DFT results

Q: What does PBEsol give for a neutral Ti-on-Co antisite (site 2 of 4) in TiWCo8Al2 (P3m1) (36-atom cell, from the pure elements)?
A: The defect formation enthalpy ΔHf is -0.30 eV.

Q: What does r2SCAN give for a Cl substitutional on P in La1 P1 Rh1 (I4_1md, no. 109) (1 in 10)?
A: The ΔE_sub is 0.63 eV.

Q: What does r2SCAN give for Al2 Ca2 F2 Ge1 O8 Si1 (C2, no. 5)?
A: The effective mass of electrons is 0.48 m₀.

In the lab, undoped PbO (tetragonal, P4/nmm) shows a band gap of 1.9 eV (indirect).
Q: What does HSE06+D3(BJ) give for an Ag substitutional on Pb in α-PbO (25% Ag)?
A: The calculated widest band gap in the vicinity of the Fermi level is 0.912 eV and the calculated HOMO-LUMO gap is 0.000 eV.